Computed values

Q: What does optB88-vdW//rev-vdW-DF2 give for the dissociation of adsorbed N2O into adsorbed NO and N on Cl-precovered Ir(111) (7.8 Cl atoms per nm²) (surface cell area 1.03 nm²) (remark: the same calculation in rev-vdW-DF2 missed its lab check on clean surfaces' barriers; the search may have missed a lower arrangement of the layer; an earlier saddle may be higher; it binds differently on the clean surface)?
A: The energy of the transition state less that on the clean surface, both relative to the gas is 0.96 eV.

Task: estimate the rev-vdW-DF2 result for the reaction MoO2(acac)2* → MoO(acac)2* + O* on Mo(110) precovered with 9.1 O per nm² (1.75 nm² cell, acac: acetylacetonate) (remark: this method missed its lab check on clean surfaces' barriers; the saddle is mainly another motion than the bond's breaking; it binds differently on the clean surface).
Answer: energy of the transition state less that on the clean surface, both relative to the gas 1.16 eV

Task: estimate the r²SCAN+rVV10//rev-vdW-DF2 result for the reaction Ru(chd)(CO)3* → Ru(CO)3* + chd* on Ru(0001) precovered with 3.8 CO per nm² (1.59 nm² cell, chd: 1,3-cyclohexadiene) (remark: the same calculation in rev-vdW-DF2 missed its lab check on clean surfaces' barriers; only an estimate, as no saddle converged; the clean surface's value is doubtful).
Answer: energy of the transition state less that on the clean surface, both relative to the gas 0.07 eV

Task: estimate the rev-vdW-DF2 result for the reaction Rh(C2H4)2(Cp)* → Rh(cyclo[CCHCHCHCH])(C2H4)2* + H* on Rh(211) precovered with 11.2 H per nm² (surface cell area 1.78 nm²) (remark: this method missed its lab check on clean surfaces' barriers; the clean surface was searched harder than the layer; the clean surface's value is doubtful).
Answer: energy of the transition state less that on the clean surface, both relative to the gas 0.97 eV

Q: What does RPBE//rev-vdW-DF2 give for the reaction Ni(dmap)2* → Ni(CH3N(CH3)CHCH(CH3)O)(dmap)* + H* on Ni/Si-terminated NiSi(111) precovered with 1.3 dmap per nm² (1.54 nm² cell, dmap: 1-dimethylamino-2-propoxide) (remark: the clean surface was searched harder than the layer; further bonds break past the saddle)?
A: The energy of the transition state less that on the clean surface, both relative to the gas is -0.13 eV.